{"formula": "Ru (ruthenium)", "xc": "PET-OMAD-S (machine-learned potential)", "remark": "without LO-TO splitting", "highest zone-center phonon frequency [cm-1]": 254}
{"formula": "PbZnCo2", "sg": "Immm", "xc": "GGA-PBEsol", "volume [Å³/atom]": 13.7}
{"formula": "scheelite-type lanthanum arsenate", "xc": "DFT-LDA", "volume [Å³/atom]": 12.9}
{"formula": "Ta10PdPt", "sg": "C2/m", "xc": "GGA-PBEsol", "remark": "doubtful: the cell and its end members may not have kept one structure", "energy of mixing from Ta5Pd and Ta5Pt in the Cmmm structure [meV/atom]": -1.530}